{"formula": "Al2 Cd3 O6", "sg": "R3m", "xc": "DFT (LDA)", "remark": "doubtful", "DOS near EF (about ±0.4 eV) [states/eV per atom]": 0.046}
{"formula": "L10 NiPt", "case": "spins alternating (001) planes", "xc": "DFT (PBE)", "remark": "doubtful", "DOS near EF (about ±0.4 eV) [states/eV per atom]": 1.747}